Computed values

r2SCAN on HSE06 geometries predicts that the Mg–vacancy complex (Mg(Ga)–V(P)) in GaP (charge -1, spin 1/2, about Cs symmetry, nucleus: P with 4 Ga at 2.35 to 2.38 Å, 2.38 Å from the atom with the most spin, mean of 2 alike) (remark: the isotropic part lacks core polarization) has an isotropic ³¹P hyperfine coupling a of 144 MHz and an axial ³¹P hyperfine coupling b (A∥ = a + 2b) of 19.0 MHz.